Simulation summary

Calculations on Cu2CdSiSeS3 (Cm) with r2SCAN with independent particles and HSE06's gap, at 589 nm yield an optical birefringence at λ = 589 nm (provided ħω is below the direct bandgap) of 0.080 and a refractive index n at 589 nm (below the direct band gap) of 2.78. With r2SCAN with independent particles and HSE06's gap, at 589 nm, we obtain for Tl11Nb3O12(TeO3) (R3) an optical birefringence at λ = 589 nm (provided ħω is below the direct bandgap) of 0.012 and a refractive index n at 589 nm (below the direct band gap) of 2.17. Calculations on FrH (francium hydride) (Pm$\bar{3}$m) with r2SCAN with independent particles and HSE06's gap, at 589 nm yield an optical birefringence at λ = 589 nm (provided ħω is below the direct bandgap) of 0.000 and a refractive index n at 589 nm (below the direct band gap) of 1.95. Calculations on La$_2$ZnO$_4$ (Pnma) with r2SCAN with independent particles and HSE06's gap, at 589 nm yield an optical birefringence at λ = 589 nm (provided ħω is below the direct bandgap) of 0.025 and a refractive index n at 589 nm (below the direct band gap) of 1.95. With r2SCAN with independent particles and G0W0's gap, at 589 nm, we obtain for AlSbO4 (P2/c) an optical birefringence at λ = 589 nm (provided ħω is below the direct bandgap) of 0.041 and a refractive index n at 589 nm (below the direct band gap) of 1.85. Calculations on Be$_2$In$_2$Si$_2$O$_7$ (Pc) with r2SCAN with independent particles and HSE06's gap, at 589 nm yield an optical birefringence at λ = 589 nm (provided ħω is below the direct bandgap) of 0.344 and a refractive index n at 589 nm (below the direct band gap) of 2.06. Calculations on KGaSe2 (I-4m2) with r2SCAN with independent particles and HSE06's gap, at 589 nm yield an optical birefringence at λ = 589 nm (provided ħω is below the direct bandgap) of 0.009 and a refractive index n at 589 nm (below the direct band gap) of 2.47. With r2SCAN+rVV10 with independent particles and HSE06's gap, at 589 nm, we obtain for DyHS (P6$_3$/mmc) (remark: 4f levels left out) an optical birefringence at λ = 589 nm (provided ħω is below the direct bandgap) of 0.104 and a refractive index n at 589 nm (below the direct band gap) of 2.78. With r2SCAN with independent particles and HSE06's gap, at 589 nm, we obtain for ZnSnO$_2$ (P2$_1$/c) an optical birefringence at λ = 589 nm (provided ħω is below the direct bandgap) of 0.049 and a refractive index n at 589 nm (below the direct band gap) of 2.23. Calculations on Cu$_2$CdGeO$_4$ (P2/m) with r2SCAN with independent particles and HSE06's gap, at 589 nm yield an optical birefringence at λ = 589 nm (provided ħω is below the direct bandgap) of 0.265 and a refractive index n at 589 nm (below the direct band gap) of 2.28. With r2SCAN with independent particles and HSE06's gap, at 589 nm, we obtain for Ba$_3$ZrSnO$_6$ (R$\bar{3}$c) an optical birefringence at λ = 589 nm (provided ħω is below the direct bandgap) of 0.026 and a refractive index n at 589 nm (below the direct band gap) of 2.33. With r2SCAN with independent particles and HSE06's gap, at 589 nm, we obtain for ordered Cu$_2$MgHf$_{0.5}$Ti$_{0.5}$O$_4$ (C2) an optical birefringence at λ = 589 nm (provided ħω is below the direct bandgap) of 0.159 and a refractive index n at 589 nm (below the direct band gap) of 2.38. With r2SCAN with independent particles and HSE06's gap, at 589 nm, we obtain for ZnSn$_2$O$_3$ (Cmc2$_1$) an optical birefringence at λ = 589 nm (provided ħω is below the direct bandgap) of 0.055 and a refractive index n at 589 nm (below the direct band gap) of 2.37. With r2SCAN+rVV10 with independent particles and HSE06's gap, at 589 nm, we obtain for NaDyS$_2$ (R$\bar{3}$m) (remark: 4f levels left out) an optical birefringence at λ = 589 nm (provided ħω is below the direct bandgap) of 0.138 and a refractive index n at 589 nm (below the direct band gap) of 2.33. With r2SCAN with independent particles and HSE06's gap, at 589 nm, we obtain for Y$_5$Si$_3$N$_9$ (Cmce) an optical birefringence at λ = 589 nm (provided ħω is below the direct bandgap) of 0.079 and a refractive index n at 589 nm (below the direct band gap) of 2.52. Calculations on Cs3Ti2O2Br7 (Cmcm) with r2SCAN with independent particles and HSE06's gap, at 589 nm yield an optical birefringence at λ = 589 nm (provided ħω is below the direct bandgap) of 0.107 and a refractive index n at 589 nm (below the direct band gap) of 1.91.